Computed values

In2Ga3AsSb4 (R3m, #160) by MGGAC => average electron effective mass 0.09 m0
SrCaMgSe3 (C2/c, #15) by r2SCAN (remark: doubtful) => average electron effective mass 0.41 m0
BeCu2SiTe4 (I-4, #82) by PBEsol => average electron effective mass 0.21 m0
HgZn2S3 (P63mc) by PBEsol => average electron effective mass 0.11 m0
Y4Te3Se4 (C2/m, #12) by r2SCAN => average electron effective mass 0.55 m0
InGaAl2Sb4 (Pmm2, #25) by r2SCAN => average electron effective mass 0.14 m0
Ag2ScBO4 (I-4, #82) by PBEsol => average electron effective mass 0.48 m0
LaLuNb2S8 (I-4, #82) by r2SCAN => average electron effective mass 1.35 m0